{"formula": "AuInSb2", "sg": "No. 10", "xc": "r²SCAN+rVV10", "Im ε_inter at ħω = 0.5 eV": 72, "Im ε_inter at ħω = 0.75 eV": 79, "Im ε_inter at ħω = 1 eV": 72, "Im ε_inter at ħω = 1.25 eV": 56, "Im ε_inter at ħω = 1.5 eV": 46, "Im ε_inter at ħω = 2 eV": 28}
{"formula": "YSc3Sb4", "sg": "No. 65", "xc": "r²SCAN+rVV10", "volume [Å^3/atom]": 26.3}
{"formula": "Eu5Cd2Sb5F", "sg": "No. 63", "xc": "r²SCAN+rVV10", "europium 5d density of states at the Fermi energy per eV per europium atom": 0.089, "europium 4f density of states at the Fermi energy per eV per europium atom": 0.62, "cadmium 4d density of states at the Fermi energy per eV per cadmium atom": 0.004, "antimony 5s density of states at the Fermi energy per eV per antimony atom": 0.009, "antimony 5p density of states at the Fermi energy per eV per antimony atom": 0.13, "fluorine 2p density of states at the Fermi energy per eV per fluorine atom": 0.014}
{"formula": "AgAs3O8", "sg": "No. 12", "xc": "DFT-r2SCAN", "electron effective mass along b [m_0]": 0.33, "effective electron mass at 15° to the [10−1] direction [m_0]": 0.49, "effective electron mass at 18° to the [101] direction [m_0]": 0.64}